a-InGaZnO4 model prepared by cooling at 270 K/ps, O atom (bonded to 1 Ga and 3 Zn at 1.90 to 2.16 Å), defect-free, quenched sample 1 by r2SCAN with semicore states (remark: such values missed their lab check; a learned potential made the glass) → ¹⁷O quadrupolar coupling constant C_Q -4.43 MHz
a-InGaZnO (In:Ga:Zn = 4:1:1), O atom (of a hydroxyl; neighbours Ga at 1.85 Å (which has 4 O), In at 2.16 Å (4 O); H at 1.007 Å; 1.01 Å from the defect) at an O vacancy holding two H (charge +2; as one H on metal and a hydroxyl; the missing O was bonded to 2 In, 1 Ga and 1 Zn; nearest metals In at 1.6 Å, Ga at 2.4 Å, In at 2.5 Å, Zn at 2.8 Å and In at 3.7 Å) by r²SCAN (remark: such values missed their lab check; a learned potential made the glass) → ¹⁷O quadrupolar coupling constant C_Q 5.52 MHz, quadrupole asymmetry parameter η 0.61
a-InGaZnO (In:Ga:Zn = 2:1:1), O atom (bonded to 2 In and 1 Ga at 1.85 to 2.18 Å), defect-free, quenched sample 5 by LAK on r2SCAN geometries (remark: such values missed their lab check; a learned potential made the glass) → ¹⁷O quadrupolar coupling constant C_Q 3.36 MHz
amorphous In2O3 (a-In2O3), O atom (bonded to 3 In at 2.03 to 2.07 Å) (the higher in coupling of 2 such), defect-free, quenched sample 2 by LAK on r2SCAN geometries (remark: such values missed their lab check; a learned potential made the glass) → ¹⁷O quadrupolar coupling constant C_Q 5.71 MHz
amorphous In-Ga-Zn oxide (In:Ga:Zn = 5:1:6), O atom (bonded to 1 In and 3 Zn at 1.97 to 2.12 Å), defect-free, quenched sample 1 by LAK on r2SCAN geometries (remark: such values missed their lab check; a learned potential made the glass) → ¹⁷O quadrupolar coupling constant C_Q 3.06 MHz
a-InGaZnO (In:Ga:Zn = 5:1:3), O atom (bonded to 4 In; 3.29 Å from the defect) at an O vacancy holding one H (charge -1; as H on metal; the missing O was bonded to 3 In and 1 Zn; nearest metals In at 1.7 Å, Zn at 2.1 Å, In at 2.5 Å, In at 2.6 Å and In at 3.4 Å) by HSE06 on r2SCAN geometries (remark: such values missed their lab check; a learned potential made the glass; it may ionize in a larger cell; metals trap two of the electrons, and in HSE06 such forms are almost never as stable as charge +1) → ¹⁷O quadrupolar coupling constant C_Q 0.97 MHz
amorphous In-Ga oxide (In:Ga = 1:2), O atom (bonded to 2 In and 2 Ga; 3.41 Å from the defect) at an O vacancy (charge 0; the missing O was bonded to 1 In and 2 Ga; nearest metals Ga at 1.6 Å, Ga at 1.8 Å, In at 2.2 Å, Ga at 3.2 Å and Ga at 3.5 Å) by r²SCAN (remark: such values missed their lab check; a learned potential made the glass) → ¹⁷O quadrupolar coupling constant C_Q 1.08 MHz, quadrupole asymmetry parameter η 0.59
a-InGaZnO (In:Ga:Zn = 3:1:2), O atom (bonded to 3 In and 1 Ga at 1.88 to 2.28 Å), defect-free, quenched sample 4 by r2SCAN with semicore states (remark: such values missed their lab check; a learned potential made the glass) → ¹⁷O quadrupolar coupling constant C_Q 3.56 MHz
a-InGaZnO (In:Ga:Zn = 1:1:2), O atom (bonded to 1 Ga and 3 Zn at 1.86 to 2.09 Å), defect-free, quenched sample 6 by r²SCAN (remark: such values missed their lab check; a learned potential made the glass) → ¹⁷O quadrupolar coupling constant C_Q -1.59 MHz, quadrupole asymmetry parameter η 0.27
a-InGaZnO (In:Ga:Zn = 10:1:1), O atom (bonded to 4 In; 3.56 Å from the defect) at interstitial H (charge -1; as H on metal; nearest metals In at 1.9 Å, In at 2.3 Å, In at 2.9 Å, Ga at 3.1 Å and Ga at 3.4 Å) by r²SCAN (remark: such values missed their lab check; a learned potential made the glass; usually not the lowest form at this charge) → ¹⁷O quadrupolar coupling constant C_Q 1.77 MHz, quadrupole asymmetry parameter η 0.41
a-InGaZnO (In:Ga:Zn = 2:2:1), O atom (bonded to 2 In and 1 Ga at 1.93 to 2.14 Å), defect-free, quenched sample 4 by LAK on r2SCAN geometries (remark: such values missed their lab check; a learned potential made the glass) → ¹⁷O quadrupolar coupling constant C_Q 4.54 MHz
a-InGaZnO (In:Ga:Zn = 4:2:3), O atom (bonded to 3 In and 1 Ga; 2.38 Å from the defect) at interstitial H (charge -1; as H on metal; nearest metals In at 1.7 Å, In at 2.4 Å, In at 3.1 Å, Zn at 3.3 Å and Zn at 3.6 Å) by LAK on r2SCAN geometries (remark: such values missed their lab check; a learned potential made the glass; usually not the lowest form at this charge) → ¹⁷O quadrupolar coupling constant C_Q -3.00 MHz
amorphous oxide of In and Ga in the atomic ratio 1:1, O atom (bonded to 1 In and 2 Ga; 3.21 Å from the defect) at an O vacancy holding one H (charge +1; as H on metal; the missing O was bonded to 3 In; nearest metals In at 2.0 Å, In at 2.1 Å, In at 2.5 Å, Ga at 3.2 Å and In at 3.5 Å) by HSE06 on r2SCAN geometries (remark: such values missed their lab check; a learned potential made the glass) → ¹⁷O quadrupolar coupling constant C_Q 6.76 MHz
a-InGaZnO (In:Ga:Zn = 3:1:1), O atom (bonded to 2 In and 2 Ga at 1.83 to 2.38 Å), defect-free, quenched sample 1 by r²SCAN (remark: such values missed their lab check; a learned potential made the glass) → ¹⁷O quadrupolar coupling constant C_Q 2.04 MHz, quadrupole asymmetry parameter η 0.80
amorphous In-Zn oxide (In:Zn = 1:3), O atom (bonded to 4 Zn; 3.52 Å from the defect) at interstitial H (charge +1; as a hydroxyl; nearest metals Zn at 2.3 Å, Zn at 2.4 Å, Zn at 2.4 Å, Zn at 2.6 Å and Zn at 2.6 Å) by HSE06 on r2SCAN geometries (remark: such values missed their lab check; a learned potential made the glass; the sign means little, as η is near 1) → ¹⁷O quadrupolar coupling constant C_Q -1.58 MHz
amorphous oxide of Ga and Zn in the atomic ratio 2:1, O atom (bonded to 2 Ga and 2 Zn; 3.94 Å from the defect) at interstitial H (charge -1; as H on metal; nearest metals Ga at 1.6 Å, Ga at 2.1 Å, Ga at 2.9 Å, Zn at 3.1 Å and Zn at 3.2 Å) by HSE06 on r2SCAN geometries (remark: such values missed their lab check; a learned potential made the glass; usually not the lowest form at this charge; includes a lasting rearrangement of the glass) → ¹⁷O quadrupolar coupling constant C_Q -4.06 MHz